crystal	symmetry	functional	result	measured
Sc2YNa3S6	C2/m, monoclinic	r2SCAN shifted to the HSE06 gap	refractive index at long wavelengths 2.28; electronic permittivity 5.21; refractive index at 589 nm 2.41; birefringence at long wavelengths 0.140; birefringence at 589 nm 0.183; Abbe number 13	-
FeNbMoO6	P42nm	r2SCAN+U shifted to the HSE06 gap	refractive index at long wavelengths 2.57; electronic permittivity 6.59; refractive index at 589 nm 2.86; birefringence at long wavelengths 0.101; birefringence at 589 nm 0.148; onset of direct absorption at 1 per μm 1.73 eV	-
NpTl3Sb2Te6	C2/m, monoclinic	r2SCAN+rVV10 shifted to the HSE06 gap	refractive index at long wavelengths 4.25; electronic permittivity 18.0; refractive index at 589 nm 5.89; birefringence at long wavelengths 0.032; birefringence at 589 nm 0.432; onset of direct absorption at 1 per μm 1.30 eV	-
ZnS	P3m1, trigonal	r2SCAN shifted to the HSE06 gap	refractive index at long wavelengths 2.28; electronic permittivity 5.20; refractive index at 589 nm 2.37; birefringence at long wavelengths 0.009; birefringence at 589 nm 0.010; Abbe number 20	ZnS (phase not stated): refractive index = 2.4 (Ag-activated), electronic permittivity = 5; ZnS (wurtzite, P63mc): size of the birefringence = 0.02